Within r2SCAN meta-GGA, C2NZr3 in Immm, no. 71 (with the lattice vectors of Ti3C2N) is found to have a density of states N(E) averaged over approximately EF ± 0.2 eV of 0.175 states/eV per atom. VIn3O6 in R3 (spins ferromagnetic) was studied in r2SCAN meta-GGA, where its calculated band gap Eg equals 0.00 eV. CrGaPt in P3m1, no. 156 was studied in MS2, where its density of states N(E) averaged over approximately EF ± 0.2 eV equals 0.485 states/eV per atom, its spin polarisation in the vicinity of the Fermi level equals 24.52 % and its largest local spin magnetic moment μ_spin equals 3.585 μB. AsC4Cr6P3Ti2 in Cm, no. 8 (with the lattice vectors of Ti2V6C4AsP3) was studied in HSE06 hybrid DFT, where its density of states N(E) averaged over approximately EF ± 0.4 eV equals 0.326 states/eV per atom, its spin polarisation in the vicinity of the Fermi level equals -5.93 % and its largest local spin magnetic moment μ_spin equals 2.551 μB. Within r2SCAN meta-GGA, AlAsCo2Ta2 in I-42d, no. 122 is found to have a direction-averaged hole mass mh (harmonic mean) of 0.510 m₀. Within HSE06+D3, krypton in Fm-3m, no. 225 (at a pressure of 6 GPa) is found to have a volume of 30.9 A^3/atom. Within vdW-DF-cx, C6Cl4S4 in P2_1/c, no. 14 ([001] axis strained uniaxially by +1.2%) is found to have a calculated band gap Eg of 1.03 eV. Within r2SCAN+rVV10, Mg4Au8Al3Si in Pm-3m is found to have a volume of 16.5 A^3/atom. Within SevenNet-0 (machine-learned potential), MgTiPd4 in Cmmm (remark: doubtful: it relaxed to a cell whose proportions differ from the given one's by over 8%) is found to have a Voigt–Reuss–Hill shear modulus of 21.86 GPa, a polycrystalline Young's modulus (Hill) of 62.30 GPa, a Poisson's ratio (Voigt–Reuss–Hill average) of 0.425, a longitudinal sound velocity vl (polycrystalline) of 4.375 km s⁻¹, a transverse wave speed cT in a polycrystalline solid of 1.579 km s⁻¹ and a θD from the mean sound velocity of 213.2 K. Al2La3O9Y in P3m1, no. 156 was studied in HSE06 hybrid DFT, where its calculated min. direct gap equals 4.000 eV and its direction-averaged hole mass mh (harmonic mean) equals 3.804 m₀. MgPb4Te7Zn2 in Imm2, no. 44 was studied in GGA-PBEsol (remark: doubtful: the gap is so narrow that the bands may be inverted), where its direction-averaged hole mass mh (harmonic mean) equals 0.527 m₀. Within SevenNet-0 (machine-learned potential), Bi2O6Ru in C2/m, no. 12 (under biaxial strain of +0.8% in the (100) plane) is found to have a volume of 14.0 A^3/atom. CoMoNbRu in F-43m, no. 216 was studied in GGA-PBEsol, where its Fermi velocity averaged over the Fermi surface equals 1.929 10⁵ m/s and its spin polarisation in the vicinity of the Fermi level equals -30.78 %. ordered PbSnS0.5Te1.5 in P4mm, no. 99 was studied in LAK, where its threshold energy for strong absorption (10 per micrometer) equals 1.295 eV, its 589 nm reflectivity equals 50.52 %, its n at 589 nm equals 4.785, its n at 193 nm equals 0.938 and its extinction coefficient at 193 nm equals 1.454. Within PET-OMat-S (machine-learned potential), Ba2MnSe4 in Fmmm, no. 69 ([100] axis strained uniaxially by -2%) (remark: not the ground state) is found to have a volume of 28.7 A^3/atom. Within PET-OMat-S (machine-learned potential), CCrN2Nb2 in I4/mmm, no. 139 is found to have a K0 of 224 GPa.